DFT results

crystal & case & theory & remark & result \\
\hline
polar o-phase (Pca21) HfO$_{2}$ (111) film with 5 layers of metal ions and vacuum on both sides & polar axis c, with 1 H2O taken up on each face and 1 × (H⁺ taken off on the positive face and H⁺ added on the negative face) per 45 Å² cell & r2SCAN+rVV10 & not checked against measurements & mean length of the bonds from OH to its 2 coordinating metal ions at the positive polar termination 2.25 Å; average Bader charge of OH coordinated to 2 cations on the positively polarized surface -0.68 e \\
polar o-phase (Pca21) ZrO$_{2}$ (111) film with 5 layers of metal ions and vacuum on both sides & polar axis c, with 1 × (O replaced by N on the positive face and H⁺ added on the negative face) per 46 Å² cell & r2SCAN+rVV10 & not checked against measurements & mean metal–OH distance for OH bonded to 2 metal atoms at the negative polar face 2.22 Å; average QTAIM charge of OH with 2 cation neighbors at the surface with negative polarization charge -0.72 e \\